| formula | symmetry | system | theory | result |
|---|---|---|---|---|
| As1 Ni1 Zn1 | P4/nmm, #129 | - | PBEsol+DMFT | largest lasting moment of a d shell in the paramagnet 0.055 μB; largest instantaneous moment of a d shell 0.949 μB |
| D019 MoCo<sub>3</sub> | P6<sub>3</sub>/mmc, #194 | - | PBEsol+DMFT | largest lasting moment of a d shell in the paramagnet 0.268 μB; largest instantaneous moment of a d shell 1.772 μB |
| Ti2CO | I41/amd | (110) surface, 7.5 Å film | PBEsol+DMFT | largest lasting moment of a d shell in the paramagnet 0.173 μB; largest instantaneous moment of a d shell 1.551 μB; mass enhancement of the quasiparticles 1.227 |
| Fe2 Ni1 Pd1 Pt2 | Cm, #8 | (010) surface plane, 3.8 Å thick layer | PBEsol+DMFT | largest lasting moment of a d shell in the paramagnet 2.935 μB; largest instantaneous moment of a d shell 3.053 μB |
| Ca2 Ni3 P4 | P-4m2, #115 | - | PBEsol+DMFT | largest lasting moment of a d shell in the paramagnet 0.069 μB; largest instantaneous moment of a d shell 0.983 μB |
| Ag1 Al15 Co3 Ni2 | Cm, #8 | - | PBEsol+DMFT | largest lasting moment of a d shell in the paramagnet 0.332 μB; largest instantaneous moment of a d shell 1.391 μB; mass enhancement of the quasiparticles 1.452 |
| Fe6 Mn1 Ni1 Pt2 | P4mm, #99 | - | PBEsol+DMFT | largest lasting moment of a d shell in the paramagnet 2.493 μB; largest instantaneous moment of a d shell 2.755 μB |
| Al3 Mn1 | P4<sub>2</sub>/mnm, #136 | (100) surface plane, 9.3 Å thick layer | PBEsol+DMFT | largest lasting moment of a d shell in the paramagnet 3.475 μB; largest instantaneous moment of a d shell 3.615 μB |
| TaCo6Al | P-6m2 | neutral H interstitial, 24-atom cell | PBEsol+DMFT | largest lasting moment of a d shell in the paramagnet 0.390 μB; largest instantaneous moment of a d shell 1.475 μB |
| LaLuCu2O6 | R32 | - | PBEsol+DMFT | largest lasting moment of a d shell in the paramagnet 0.105 μB; largest instantaneous moment of a d shell 0.943 μB; mass enhancement of the quasiparticles 1.318 |
| Au2 Co1 Sc3 | P4/mmm, #123 | Zn-on-Au substitution, doped with 25% zinc | PBEsol+DMFT | largest lasting moment of a d shell in the paramagnet 0.400 μB; largest instantaneous moment of a d shell 1.465 μB |
| Al2 Co1 Ni2 | - | film, in (10-11) orientation,, roughly 9 angstroms thick, using the ordered phase's crystallographic axes | PBEsol+DMFT | largest lasting moment of a d shell in the paramagnet 0.378 μB; largest instantaneous moment of a d shell 1.392 μB; mass enhancement of the quasiparticles 1.700 |